Q: What does PBEsol give for Cs2LiInCl6 [P4/mmm] (+3.6% uniaxial strain along [110])?
A: The E_strain is 4.085 meV/atom and the stress along the uniaxial loading direction (positive for tension) is 1.325 GPa.

Q: What does PBEsol give for ZnS [P63mc] (-0.8% biaxial strain in the (0001) plane)?
A: The E_strain is 1.539 meV/atom and the half-trace of the in-plane stress tensor (compression negative) is -1.312 GPa.

Task: estimate the SevenNet-l3i5 (machine-learned potential) result for Ni1 Pd1 Si1 [P3m1, trigonal] (under uniaxial strain of +0.5% in the [1-100] direction).
Answer: E_strain 0.061 meV/atom and stress along the uniaxial loading direction (positive for tension) 0.274 GPa

Task: estimate the LDA result for La2Co3Cu3 [Pmmm] (+2.4% biaxial strain in the (001) plane).
Answer: E_strain 5.781 meV/atom

Task: estimate the PBEsol result for Co1 Fe2 Pd1 [Cmmm, orthorhombic] (+2% equibiaxial strain in (010)) (remark: doubtful).
Answer: E_strain 2.145 meV/atom

Task: estimate the PBEsol result for L12 LaSn3 (under uniaxial strain of +1.5% in the [001] direction).
Answer: E_strain 1.194 meV/atom and stress along the uniaxial loading direction (positive for tension) 0.874 GPa

Q: What does MACE-MPA-0 (machine-learned potential) give for Ni4GeSi3 [Amm2] (+0.75% biaxial strain in the (001) plane)?
A: The E_strain is 1.128 meV/atom and the half-trace of the in-plane stress tensor (compression negative) is 1.993 GPa.

Q: What does PET-OMat-S (machine-learned potential) give for Fe1 Mn1 Ni6 [P4/mmm, tetragonal] (-1.2% equibiaxial strain in (110))?
A: The E_strain is 3.691 meV/atom and the half-trace of the in-plane stress tensor (compression negative) is -4.443 GPa.